formula	system	functional	remark	core-level F 1s binding-energy shift relative to F bonded to C in gaseous Hhfac, a mean over 5 such atoms [eV]	initial-state part of the F 1s shift (relative to F bonded to C in gaseous Hhfac, a mean over 5 such atoms) [eV]	final-state (screening) part of the F 1s shift (relative to F bonded to C in gaseous Hhfac, a mean over 5 such atoms) [eV]
hydroxylated (-111) face of monoclinic-phase HfO2 bearing 2.3 terminal and 2.3 bridging OH groups per square nanometer	F atom (bonded to C; one of 5 alike) of intact adsorbed hexafluoroacetylacetone (enol), adsorbed at an areal density of 0.76/nm²	r2SCAN ΔSCF on r2SCAN+rVV10 geometries	not checked against measurements; at best metastable, as a reacted form is lower; a bond of the surface opens	-0.96	0.08	-1.04